Compound; Space group; System; Method; Remark; Result
ScHfCu; I4mm; neutral Hf interstitial, 27-atom cell; vdW-DF3-opt2; -; DOS within ~0.4 eV of E_F 1.024 states/eV per atom
WTi3O8; Immm; (001) facet, 10.0 Å thick; HSE06 hybrid DFT; -; total magnetic moment per atom 0.11 μ_B/atom
CsInVCl6; P312; (11-20) surface, 9.8 Å film; DFT (PBEsol); "not the ground state; doubtful: the cells may differ in a second way, such as a distortion that only some of them made, so their differences needn't come from the stated change"; surface formation energy 0.24 J/m^2
SrLa4; I4/mmm; Y-on-Sr substitution (Y_Sr), site fraction 1/5; DFT (PBEsol); -; "unit-cell edge length a 3.674 Å; c-axis length 26.57 Å; average bond length at the dopant site (12 nearest neighbors) 3.762 Å; relative variation of the volume per atom -2.105 %"